DFT results

r²SCAN+rVV10 gives La₄AsP₂Te [P2/m] a L* of 62, a CIELAB a* of 1, a CIELAB b* of -2 and a chroma (C*_ab) of 2.